First-principles data

r2SCAN predicts that W2Os4GaSb [P4/mmm] (remark: the magnetic order is undecided) has a magnetic moment of 0.1 μB/atom.
HSE06 predicts that thulium(III) sulfide [R3̄c, rhombohedral] (remark: 4f moments left out) has a magnetic moment of 0.0 μB/atom.
r2SCAN predicts that La2Mn2Si2N [C2/m] has a magnetic moment of 0.0 μB/atom.
r2SCAN predicts that BaLa₂MnS₅ [I4/mcm, tetragonal] has a magnetic moment of 0.0 μB/atom.
PBE predicts that Zr2Co11 [R-3m] has a magnetic moment of 1.1 μB/atom.
r2SCAN gives Li3RhO3 [P-1] a magnetic moment of 0.0 μB/atom.
r²SCAN+rVV10 gives NaEu₂InS₄ [I4̄2m, tetragonal] (remark: the magnetic order is undecided) a magnetic moment of 1.8 μB/atom.
PBE gives AlZrTaO₆ [Fdd2, orthorhombic] a magnetic moment of 0.0 μB/atom.
r²SCAN+rVV10 gives K₄MnSCl₄ [P3m1, trigonal] a magnetic moment of 0.0 μB/atom.
HSEsol gives Cu₄TiS₄ [I4̄2m, tetragonal] a magnetic moment of 0.0 μB/atom.
r2SCAN predicts that Ru₄Pt₄Sb [Cmmm, orthorhombic] has a magnetic moment of 0.0 μB/atom.
r²SCAN+rVV10 gives RbBe₃H₇ [P1, triclinic] a magnetic moment of 0.0 μB/atom.
r2SCAN predicts that Mn₄CoGa [Pmn2₁, orthorhombic] has a magnetic moment of 0.0 μB/atom.
PBE gives filled skutterudite ThFe₄P₁₂ a magnetic moment of 0.0 μB/atom.
r2SCAN predicts that tantalum nitride [I4/mcm, tetragonal] has a magnetic moment of 0.0 μB/atom.
r2SCAN predicts that TlAlO₂ [R32, rhombohedral] has a magnetic moment of 0.0 μB/atom.
optB86b-vdW gives Rh₃Te₄ [C2/m, monoclinic] a magnetic moment of 0.0 μB/atom.
HSE06 predicts that Li2SiF6 [P31c] has a magnetic moment of 0.0 μB/atom.
r2SCAN gives K2Pt4Si [I-4m2] a magnetic moment of 0.0 μB/atom.
r²SCAN+rVV10 predicts that rubidium nickel chloride [Pm3̄m, cubic] has a magnetic moment of 0.0 μB/atom.
PBE0 gives RbTl₄F₅ [I4̄, tetragonal] a magnetic moment of 0.0 μB/atom.
r²SCAN+rVV10 predicts that KH2AsO4 [I4cm] has a magnetic moment of 0.0 μB/atom.
Measurements on Co0.5Ni0.5 (alloy, Fm-3m) find a saturation moment per atom of 1.14 μB. PBE predicts that CoNi [Pnma, orthorhombic] has a magnetic moment of 1.2 μB/atom.
r²SCAN+rVV10 gives BeFe₂Se₄ [I4̄, tetragonal] a magnetic moment of 0.0 μB/atom.
r2SCAN predicts that Na₂CdO₂ [P1̄, triclinic] has a magnetic moment of 0.0 μB/atom.
r²SCAN+rVV10 predicts that Sr2Eu2P2O [I4/mmm] (remark: the magnetic order is undecided) has a magnetic moment of 2.0 μB/atom.
r2SCAN predicts that BeClF [P2₁2₁2₁, orthorhombic] has a magnetic moment of 0.0 μB/atom.
r2SCAN gives Na₂TiO₃ [Cmc2₁, orthorhombic] a magnetic moment of 0.0 μB/atom.
As measured, Eu2SiO4 (orthorhombic, Pnma) has a saturation moment per atom of 1.86 μB (single crystal, 0 K). r2SCAN gives europium orthosilicate [P2₁, monoclinic] a magnetic moment of 2.0 μB/atom.
r²SCAN+U predicts that LiAgCrF₆ [C2/c, monoclinic] has a magnetic moment of 0.4 μB/atom.
r²SCAN+rVV10 gives LiMn₂AsTe [P4/nmm, tetragonal] a magnetic moment of 0.0 μB/atom.
r2SCAN predicts that MgPdH₆ [Fm3̄m, cubic] has a magnetic moment of 0.0 μB/atom.